First-principles data

Q: What does r2SCAN give for FeCaGe [P4/nmm]?
A: The site magnetic moment (max.) is 2.87 μB, the magnetisation μ_0M is 0.00 T, the magnitude of the spin polarization at the Fermi level is 0.00 % and the energetic preference for ferromagnetism over the lowest-lying alternative ordering is -171.6 meV per magnetic atom.